1. N at the Σ3 (111)[1-10] symmetric tilt grain boundary (coherent twin) in fcc Cu, 1.51 solute atoms per nm²: DFT-r2SCAN (remark: this method missed its lab check) lowest segregation energy E_seg,min with respect to the most stable solute site in bulk Cu (negative if bound) -0.09 eV